## initially bare Si0.5Ge0.5(100), with buckled dimers (p(2×2)), after adsorbing 6.5 HCl per nm², cell area 1.23 nm²
RPBE//r2SCAN+rVV10 results
remark: a rebuilt layer, which a real surface needn't reach; one random arrangement of the alloy; r2SCAN+rVV10 missed its lab check on level shifts
shift of the vacuum level from the unmodified surface (against the potential deep in the slab): 0.42 eV

## originally adsorbate-free Si(111) in the (2×2) adatom/rest-atom reconstruction, with 3.9 H nm⁻² added by adsorption, cell area 1.53 nm²
HSE06//r2SCAN+rVV10 results
remark: r2SCAN+rVV10 missed its lab check on level shifts
shift of the vacuum level from the unmodified surface (against the potential deep in the slab): -0.35 eV

## initially clean monoclinic HfO2(-111) with 5.3 HCl per nm² adsorbed, cell area 1.31 nm²
RPBE//r2SCAN+rVV10 results
remark: a rebuilt layer, which a real surface needn't reach
shift of the vacuum level from the unmodified surface (against the potential deep in the slab): 0.71 eV

## β-Si3N4(0001) with 6.0 NH2 per nm² and 6.0 NH per nm², after exchanging 6.0 NH2 per nm² for Cl, cell area 1.50 nm²
r2SCAN+rVV10 results
shift of the vacuum level from the unmodified surface (against the potential deep in the slab): 2.25 eV

## initially bare amorphous InGaZnO4 surface at an adsorbed HBr coverage of 7.7 nm⁻², cell area 1.16 nm²
RPBE//r2SCAN+rVV10 results
remark: a rebuilt layer, which a real surface needn't reach; one patch of a glass that a learned potential made
shift of the vacuum level from the unmodified surface (against the potential deep in the slab): 0.91 eV

## rearranged OH-terminated amorphous Al2O3 with 5.4 OH/nm² replaced by Cl, cell area 1.11 nm²
rev-vdW-DF2//r2SCAN+rVV10 results
remark: a rebuilt layer, which a real surface needn't reach; one patch of a glass that a learned potential made
shift of the vacuum level from the unmodified surface (against the potential deep in the slab): 2.69 eV

## wurtzite ZnO(10-10) with 4.5 H/nm² adsorbed on the bare surface, cell area 1.34 nm²
HSE06//r2SCAN+rVV10 results
shift of the vacuum level from the unmodified surface (against the potential deep in the slab): -0.63 eV

## initially bare bixbyite In2O3(111), after adsorbing 0.6 HCl per nm², 1.78 nm² cell
r2SCAN+rVV10 results
shift of the vacuum level from the unmodified surface (against the potential deep in the slab): -0.03 eV

## GaN(0001) surface precovered with 3/4 ML OH and 1/4 ML H2O atop Ga, with 7.6 HF per nm² then adsorbed, cell area 1.05 nm²
HSE06//r2SCAN+rVV10 results
remark: a rebuilt layer, which a real surface needn't reach; the polar slab has an unscreened field; the starting surface has a lower form
shift of the vacuum level from the unmodified surface (against the potential deep in the slab): 0.88 eV

## reconstructed clean β-Ga2O3(010) surface after adsorption of 7.3 H/nm², cell area 1.37 nm²
HSE06//r2SCAN+rVV10 results
remark: a rebuilt layer, which a real surface needn't reach
shift of the vacuum level from the unmodified surface (against the potential deep in the slab): -1.65 eV

## initially bare Ge(100), with buckled dimers (p(2×2)), after adsorbing 1.6 HCl per nm², 1.28 nm² cell
rev-vdW-DF2//r2SCAN+rVV10 results
remark: r2SCAN+rVV10 missed its lab check on level shifts
shift of the vacuum level from the unmodified surface (against the potential deep in the slab): 0.55 eV

## AlN(10-10), with one NH2 on each top Al and one H on each top N, after replacing 6.5 NH2 per nm² by F, cell area 0.93 nm²
HSE06//r2SCAN+rVV10 results
shift of the vacuum level from the unmodified surface (against the potential deep in the slab): 2.57 eV

## initially unpassivated GaAs(110) with chlorine adsorbed to an areal density of 3.0 atoms/nm², cell area 1.35 nm²
HSE06//r2SCAN+rVV10 results
remark: a rebuilt layer, which a real surface needn't reach; r2SCAN+rVV10 missed its lab check on level shifts
shift of the vacuum level from the unmodified surface (against the potential deep in the slab): 0.66 eV

## hydroxylated (101) surface of α-cristobalite SiO2, initially with 4.9 single silanol groups nm⁻², after adsorbing 3.7 HCl nm⁻², cell area 1.63 nm²
RPBE//r2SCAN+rVV10 results
shift of the vacuum level from the unmodified surface (against the potential deep in the slab): 1.04 eV

## hydroxylated bixbyite Y2O3(111) (3.1 bridging OH/nm²) after adsorption of 1.0 HF/nm², cell area 1.94 nm²
HSE06//r2SCAN+rVV10 results
shift of the vacuum level from the unmodified surface (against the potential deep in the slab): -0.07 eV

## initially bare anatase TiO2(101), after replacing 7.8 O per nm² by 2 F each, 1.16 nm² cell
r2SCAN+rVV10 results
remark: a rebuilt layer, which a real surface needn't reach
shift of the vacuum level from the unmodified surface (against the potential deep in the slab): 1.84 eV

## 4H-SiC(0001), with one H on each top Si atom, after replacing 1.0 H per nm² by F, cell area 0.98 nm²
r2SCAN+rVV10 results
remark: on the hexagonally stacked one of this polytype's two terraces; this method missed its lab check on level shifts
shift of the vacuum level from the unmodified surface (against the potential deep in the slab): 0.19 eV

## initially pristine α-MoO3(010) with HF adsorbed at 10.8 nm⁻², cell area 1.29 nm²
RPBE//r2SCAN+rVV10 results
remark: a rebuilt layer, which a real surface needn't reach; the slab may be too thin
shift of the vacuum level from the unmodified surface (against the potential deep in the slab): -0.57 eV

## pristine MgO(100) after adsorption of 17.0 HF/nm², cell area 1.41 nm²
RPBE//r2SCAN+rVV10 results
remark: a rebuilt layer, which a real surface needn't reach
shift of the vacuum level from the unmodified surface (against the potential deep in the slab): 2.30 eV